First-principles data

Bi2ScAlO6 [P4/mmm] (at 6 GPa) was studied in PW91, where its atomic volume equals 11.8 Å3/atom.
Within HSE06@PBE, InGaSe2 [R3m] (+3.6% uniaxial strain along [11-20]) is found to have a computed band gap of 0.50 eV.
Within DFT (PBE), Nb3P [I-42m, tetragonal] (constrained to the Mo3P lattice) is found to have a near-Fermi-level density of states (DOS, window half-width ≈ 0.4 eV) of 0.761 states/eV per atom.
Within DFT (PBE), ZnNi2O4 spinel ((111) biaxial strain, ε∥ = +3.6%, ε⊥ = 0) is found to have a net magnetic moment μ of 0.29 μB/atom.
CoNi [P4/mmm, tetragonal] ((001) biaxial strain, ε = -0.75%) was studied in DFT (PBEsol), where its lattice strain Δd/d0 of the (001) planes equals 0.882 %.
Within DFT (PBE), FeCoMnNi [Pmmm, orthorhombic] (ε_[100] = +1%, uniaxial) is found to have a near-Fermi-level density of states (DOS, window half-width ≈ 0.2 eV) of 1.343 states/eV per atom, an average band velocity magnitude at EF of 2.595 10⁵ m/s, a spin polarization near the Fermi level of 37.64 % and a maximum site-projected spin moment of 1.676 μ_B.
SnMgS2 [P4mm, tetragonal] (at p = 1 GPa) was studied in rev-vdW-DF2, where its computed minimum direct band gap equals 1.090 eV.
Within PET-OMat-S (machine-learned potential), YAl7N8 [P4/mmm] is found to have a bulk modulus of 204 GPa.
FeCoB2 [P2_1/m, monoclinic] (ε_[010] = +0.75%, uniaxial) was studied in DFT (PBE), where its lattice constant a equals 3.952 Å, its lattice parameter b equals 3.031 Å, its lattice parameter c equals 5.254 Å, its crystallographic density Dx equals 7.197 g cm⁻³, its mean nearest-neighbor separation equals 1.960 Å and its shortest B–neighbor distance in the first coordination shell equals 1.817 Å.
Mn3ZnF8 [P-42m, tetragonal] (ε_[001] = -1.2%, uniaxial) was studied in DFT (PBEsol), where its ⟨ε⊥⟩ equals 0.379 %.
strontium digallide (SrGa2) [P6/mmm, hexagonal] was studied in SCAN, where its near-Fermi-level density of states (DOS, window half-width ≈ 0.2 eV) equals 0.404 states/eV per atom and its average band velocity magnitude at EF equals 6.039 10⁵ m/s.
Within DFT-LDA, VSiC2 [P3m1] (remark: doubtful: it includes the strain energy of another functional's geometry) is found to have a formation enthalpy of 0.06 eV atom⁻¹.
yttrium nickel manganite (Y2NiMnO6) [P-6m2, hexagonal] was studied in MACE-MPA-0 (machine-learned potential) (remark: without LO-TO splitting), where its highest-frequency Γ mode without LO–TO splitting equals 670 cm^-1.
TiWAl6 [C2/m, monoclinic] was studied in PET-OMat-S (machine-learned potential), where its modulus of rigidity (Hill average) equals 89.49 GPa, its E_Hill equals 216.2 GPa, its Poisson's ratio νH in the Hill approximation equals 0.208, its polycrystalline longitudinal sound velocity equals 6.766 km/s, its transverse sound velocity vt of the polycrystalline aggregate equals 4.108 km/s and its Debye temperature (elastic) equals 543.1 K.
Fe6NiPt [P4/mmm] was studied in PET-OMat-S (machine-learned potential) (remark: doubtful: it relaxed to a cell whose proportions differ from the given one's by over 8%), where its C44 equals 95.94 GPa.
Si2CN4 [Aea2, orthorhombic] was studied in HSE06@PBE, where its computed band gap equals 5.75 eV.
HgZnSTe [P3m1, trigonal] was studied in DFT-LDA, where its lowest ω_opt(Γ) (< 0 if imaginary) equals 30.07 cm^-1.
Na3LiZn2S4 [Imm2, orthorhombic] (at p = 10 GPa) was studied in DFT (PBEsol), where its lattice constant a equals 3.699 Å, its lattice parameter b equals 8.013 Å, its lattice parameter c equals 10.85 Å, its crystallographic density Dx equals 3.457 g cm⁻³, its mean nearest-neighbor separation equals 2.354 Å and its shortest Na–neighbor distance in the first coordination shell equals 2.448 Å.
RuNbO4 [Cmmm, orthorhombic] (ε_[010] = -2.4%, uniaxial) was studied in DFT (PBEsol), where its atomic volume equals 10.9 Å3/atom.
Within r2SCAN meta-GGA, Ni2In-type Cu2In (at p = 2.5 GPa) is found to have a relative volume variation of -1.948 %.
cubic ceric oxide was studied in PBE+D3(BJ), where its lowest ω_opt(Γ) (< 0 if imaginary) equals 297.5 cm^-1.
Co4Mn3Al [Im-3m, cubic] was studied in DFT (PBEsol), where its lowest ω_opt(Γ) (< 0 if imaginary) equals 169.2 cm^-1.
Within DFT (PBE), CoRu [Pm-3m, cubic] is found to have a near-Fermi-level density of states (DOS, window half-width ≈ 0.2 eV) of 1.746 states/eV per atom, an average band velocity magnitude at EF of 3.147 10⁵ m/s, a spin polarization near the Fermi level of -46.84 % and a maximum site-projected spin moment of 1.395 μ_B.
Within DFT (PBEsol), Cd2MgZnSe4 [P222_1, orthorhombic] is found to have a hole effective mass (harmonic mean over directions) of 0.259 m₀.